{"compound": "hexagonal CdS (10-10) covered by hexagonal NbSe2 (0001)", "method": "r2SCAN+rVV10 with HSE06 band edges", "remark": "this method failed a lab check: a barrier's change between two metals on one substrate", "electron barrier [eV]": 1.26, "hole barrier [eV]": 0.928}
{"compound": "Pm-3m TmTl(110) on Ia-3 In2O3(110)", "method": "r2SCAN+rVV10 with HSE06 band edges", "remark": "this method failed a lab check: a barrier's change between two metals on one substrate; 4f levels left out", "electron barrier [eV]": -0.500, "hole barrier [eV]": 3.10}
{"compound": "P4/mmm TiAl(101) on P2/c ScNbO4(010)", "method": "r2SCAN+rVV10 with HSE06 band edges", "remark": "this method failed a lab check: a barrier's change between two metals on one substrate", "electron barrier [eV]": 0.937, "hole barrier [eV]": 4.20}
{"compound": "HfO2 (210) (polar orthorhombic hafnia type)/Mo (110) interface", "method": "r2SCAN+rVV10 with HSE06 band edges", "electron barrier [eV]": 2.22}
{"compound": "single-layer WSi2N4 in contact with VS2", "method": "r2SCAN+rVV10 with HSE06 band edges", "remark": "this method failed a lab check: a barrier's change between two contacts, against spectra", "electron barrier [eV]": 2.34, "hole barrier [eV]": 0.355}
{"compound": "M'-GdTaO4 (010) covered by cubic CoGa (111)", "method": "r2SCAN+rVV10 with HSE06 band edges", "remark": "this method failed a lab check: a barrier's change between two metals on one substrate; 4f levels left out", "electron barrier [eV]": 1.10, "hole barrier [eV]": 4.50}
{"compound": "rhombohedral Al4C3 (0001) covered by bcc Cs (111)", "method": "r2SCAN+rVV10 with HSE06 band edges", "remark": "this method failed a lab check: a barrier's change between two metals on one substrate", "electron barrier [eV]": 0.0486, "hole barrier [eV]": 2.09}
{"compound": "fergusonite GdNbO4 (110) covered by fcc Pd (111), lattice match 2", "method": "r2SCAN+rVV10 with HSE06 band edges", "remark": "this method failed a lab check: a barrier's change between two metals on one substrate; 4f levels left out", "electron barrier [eV]": 2.68, "hole barrier [eV]": 2.51}
{"compound": "trirutile Bi2MgO6 (101) covered by tetragonal MoO2 (101)", "method": "r2SCAN+rVV10 with HSE06 band edges", "remark": "this method failed a lab check: a barrier's change between two metals on one substrate", "electron barrier [eV]": -1.09, "hole barrier [eV]": 2.16}
{"compound": "hexagonal CdSe (10-10) covered by cubic LaSn3 (100)", "method": "r2SCAN+rVV10 with HSE06 band edges", "remark": "this method failed a lab check: a barrier's change between two metals on one substrate", "electron barrier [eV]": -0.158, "hole barrier [eV]": 1.61}
{"compound": "single-layer MoSSe (S side down) in contact with Sc (0001)", "method": "r2SCAN+rVV10 with HSE06 band edges", "remark": "the sheet didn't stay whole; this method failed a lab check: a barrier's change between two contacts, against spectra", "electron barrier [eV]": 0.642, "hole barrier [eV]": 1.31}
{"compound": "half-Heusler HoNiSb (110) covered by monoclinic CuAl (11-2)", "method": "r2SCAN+rVV10 with HSE06 band edges", "remark": "this method failed a lab check: a barrier's change between two metals on one substrate; 4f levels left out", "electron barrier [eV]": 0.108, "hole barrier [eV]": 0.306}
{"compound": "Fm-3m Ir(100) on C2/m Ga2O3(100)", "method": "r2SCAN+rVV10 with HSE06 band edges", "remark": "this method failed a lab check: a barrier's change between two metals on one substrate", "electron barrier [eV]": 0.779, "hole barrier [eV]": 3.39, "measured": "Ir on Ga2O3 (β): Schottky barrier for electrons = 1.29 eV (n-type, e-beam evaporated contact, ideality factor 1.45, I-V)"}
{"compound": "Ca-ended orthorhombic perovskite-type CaSnO3 (010)/Ag (111) interface", "method": "r2SCAN+rVV10 with HSE06 band edges", "electron barrier [eV]": 1.06}
{"compound": "tetragonal MgSiAs2 (110) covered by hexagonal Ta2AlC (0001)", "method": "r2SCAN+rVV10 with HSE06 band edges", "remark": "this method failed a lab check: a barrier's change between two metals on one substrate", "electron barrier [eV]": 0.402, "hole barrier [eV]": 1.35}
{"compound": "orthorhombic AlInN2 (100) [wurtzite (11-20)] covered by D03 Fe3Si (100)", "method": "r2SCAN+rVV10 with HSE06 band edges", "remark": "this method failed a lab check: a barrier's change between two metals on one substrate", "electron barrier [eV]": 0.752, "hole barrier [eV]": 1.76}
{"compound": "monolayer GaS on Nb2CS2", "method": "r2SCAN+rVV10 with HSE06 band edges", "remark": "this method failed a lab check: a barrier's change between two contacts, against spectra", "electron barrier [eV]": 1.97, "hole barrier [eV]": 1.31}
{"compound": "a-ErTaO4/4H-SiC interface", "method": "r2SCAN with hybrid band edges", "remark": "a learned potential made the glass; this method failed a lab check: barrier for electrons; 4f levels left out", "electron barrier [eV]": 0.318}
{"compound": "interface between CoSi2 and InAlP2 (110)", "method": "r2SCAN with HSE06 band edges", "remark": "this method failed a lab check: a barrier's change between two contacts on one III–V crystal; this method failed a lab check: a barrier's change between two nitrides or other such compounds on Si or Ge", "electron barrier [eV]": 1.36, "hole barrier [eV]": 0.875}
{"compound": "cubic InP (111)A covered by hexagonal Sr (10-10), lattice match 2", "method": "r2SCAN+rVV10 with HSE06 band edges", "remark": "this method failed a lab check: a barrier's change between two metals on one substrate", "electron barrier [eV]": 0.486, "hole barrier [eV]": 0.896}
{"compound": "tetragonal AcOBr (001) covered by fcc Au (100)", "method": "r2SCAN+rVV10 with HSE06 band edges", "remark": "this method failed a lab check: a barrier's change between two metals on one substrate", "electron barrier [eV]": 2.14, "hole barrier [eV]": 3.04}
{"compound": "Fm-3m Au(100) on P63/mmc CaIn2P2(0001), fit 2", "method": "r2SCAN+rVV10 with HSE06 band edges", "remark": "this method failed a lab check: a barrier's change between two metals on one substrate", "electron barrier [eV]": 1.12, "hole barrier [eV]": 0.0179}
{"compound": "single-layer WS2 in contact with Co (10-10)", "method": "r2SCAN+rVV10 with HSE06 band edges", "remark": "this method failed a lab check: a barrier's change between two contacts, against spectra", "electron barrier [eV]": 0.707, "hole barrier [eV]": 1.36}
{"compound": "tetragonal ZnGeP2 (101) covered by hexagonal Mo2GaC (0001)", "method": "r2SCAN+rVV10 with HSE06 band edges", "remark": "this method failed a lab check: a barrier's change between two metals on one substrate", "electron barrier [eV]": 1.06, "hole barrier [eV]": 0.810}
{"compound": "Im-3m Mo(110) on Pa-3 SrN2O6(110)", "method": "r2SCAN+rVV10 with HSE06 band edges", "remark": "this method failed a lab check: a barrier's change between two metals on one substrate", "electron barrier [eV]": 0.624, "hole barrier [eV]": 5.16}
{"compound": "single-layer MoSSe (S side down) in contact with Ta (111)", "method": "r2SCAN+rVV10 with HSE06 band edges", "remark": "the sheet didn't stay whole; this method failed a lab check: a barrier's change between two contacts, against spectra", "electron barrier [eV]": 0.882, "hole barrier [eV]": 1.06}
{"compound": "cubic Ge (100) covered by fcc Cu (100)", "method": "r2SCAN+rVV10 with HSE06 band edges", "remark": "this method failed a lab check: a barrier's change between two metals on one substrate", "electron barrier [eV]": 0.632, "hole barrier [eV]": 0.0394, "measured": "Cu on Ge: Schottky barrier for electrons = 0.5 eV (300 K, n-type, highest reported value)"}
{"compound": "fluorite-type CaF2 (111)/Al3Sc (111) interface", "method": "r2SCAN+rVV10 with HSE06 band edges", "electron barrier [eV]": 2.82}
{"compound": "Sr on InAs(001)", "method": "r2SCAN with HSE06 band edges", "remark": "this method failed a lab check: a barrier's change between two contacts on one III–V crystal; this method failed a lab check: a barrier's change between two nitrides or other such compounds on Si or Ge", "electron barrier [eV]": -0.889, "hole barrier [eV]": 1.14}
{"compound": "orthorhombic Ca3GeO (121) covered by B2 PrMg (110)", "method": "r2SCAN+rVV10 with HSE06 band edges", "remark": "this method failed a lab check: a barrier's change between two metals on one substrate; 4f levels left out", "electron barrier [eV]": 0.487, "hole barrier [eV]": 0.122}
{"compound": "half-Heusler VFeSb (110) covered by hcp Os (0001)", "method": "r2SCAN+rVV10 with HSE06 band edges", "remark": "this method failed a lab check: a barrier's change between two metals on one substrate", "electron barrier [eV]": 0.570, "hole barrier [eV]": 0.875}
{"compound": "single-layer ZrSe3 in contact with Mg (0001)", "method": "r2SCAN+rVV10 with HSE06 band edges", "remark": "the sheet didn't stay whole; this method failed a lab check: a barrier's change between two contacts, against spectra", "electron barrier [eV]": 0.148, "hole barrier [eV]": 1.08}